First-principles data

Sn5Pb4Si3 (P3m1)
functional: PET-OMat-S (machine-learned potential)
remark: without LO-TO splitting
highest optical phonon frequency at Γ: 294 cm-1

MnSiN2 (P6_3/mmc)
functional: GGA-PBEsol
remark: not the ground state; without LO-TO splitting
highest optical phonon frequency at Γ: 876 cm-1

Co3PtCu4 (P2/m)
functional: PET-OMat-S (machine-learned potential)
remark: without LO-TO splitting
highest optical phonon frequency at Γ: 267 cm-1

Rh2AlInO8 (P-1)
functional: PET-OMat-S (machine-learned potential)
remark: without LO-TO splitting
highest optical phonon frequency at Γ: 687 cm-1

Mg2CdGe4O7 (R3m)
functional: MACE-MPA-0 (machine-learned potential)
remark: without LO-TO splitting
highest optical phonon frequency at Γ: 538 cm-1

BaTeSe2 (P4mm)
functional: PET-OMat-S (machine-learned potential)
remark: without LO-TO splitting
highest optical phonon frequency at Γ: 138 cm-1

HfAu4Zn (C2/m)
functional: GGA-PBEsol
remark: without LO-TO splitting
highest optical phonon frequency at Γ: 171 cm-1

YAgSi (P63/mmc)
functional: HSE06
remark: without LO-TO splitting
highest optical phonon frequency at Γ: 303 cm-1

Sc2AsSb (P4/mmm)
functional: MACE-MPA-0 (machine-learned potential)
remark: without LO-TO splitting
highest optical phonon frequency at Γ: 251 cm-1

In4Al3N6Sb (R3m)
functional: PET-OMAD-S (machine-learned potential)
remark: without LO-TO splitting
highest optical phonon frequency at Γ: 773 cm-1

ScRh2Ga4 (R-3m)
functional: GGA-PBEsol
remark: without LO-TO splitting
highest optical phonon frequency at Γ: 281 cm-1

VPd2Ge (I4/mmm)
functional: PET-OMat-S (machine-learned potential)
remark: not the ground state; without LO-TO splitting
highest optical phonon frequency at Γ: 225 cm-1

C4H8N2OS (P21/c), at 2 GPa
functional: rVV10
remark: without LO-TO splitting
highest optical phonon frequency at Γ: 3413 cm-1

Pb2TaO4 (I4/mmm)
functional: MACE-MPA-0 (machine-learned potential)
remark: without LO-TO splitting
highest optical phonon frequency at Γ: 515 cm-1

W2RhNi8 (C2/m)
functional: GGA-PBEsol
remark: without LO-TO splitting
highest optical phonon frequency at Γ: 281 cm-1

HfIr2Cu (P4/mmm)
functional: PET-MAD-S 1.6 (machine-learned potential)
remark: without LO-TO splitting
highest optical phonon frequency at Γ: 191 cm-1

MnRu2Al3 (P4/mmm)
functional: r²SCAN
remark: doubtful; without LO-TO splitting
highest optical phonon frequency at Γ: 406 cm-1

KNaAl2Ge2 (P4mm), at 2 GPa
functional: PET-OMAD-S (machine-learned potential)
remark: without LO-TO splitting
highest optical phonon frequency at Γ: 329 cm-1

CrOs3 (Pmmn)
functional: GGA-PBEsol
remark: without LO-TO splitting
highest optical phonon frequency at Γ: 269 cm-1

MgCdBe2Se4 (P3m1)
functional: SevenNet-l3i5+D3(BJ) (machine-learned potential)
remark: without LO-TO splitting
highest optical phonon frequency at Γ: 602 cm-1

Fe3TlCd2 (P4/mmm)
functional: GGA-PBEsol
remark: without LO-TO splitting
highest optical phonon frequency at Γ: 219 cm-1

Al3In2N5 (Immm), on the lattice of Sc3In2N5
functional: SevenNet-0 (machine-learned potential)
remark: without LO-TO splitting
highest optical phonon frequency at Γ: 577 cm-1

alpha-NbO2, at 3 GPa
functional: GGA-PBEsol
remark: without LO-TO splitting
highest optical phonon frequency at Γ: 767 cm-1

ScTaFeGe2 (C2/m)
functional: MACE-MPA-0 (machine-learned potential)
remark: without LO-TO splitting
highest optical phonon frequency at Γ: 327 cm-1